Calculated properties

We ran rSCAN on a freestanding sheet of yttrium monochloride and found that its density of states within about 0.2 eV of the Fermi energy is 1.765 states/eV per atom. When rhombohedral PdNi (R-3m, rhombohedral) (on the lattice of NiFe) is calculated with DFT (PBE), the magnetic moment per atom is 0.48 μ_B/atom.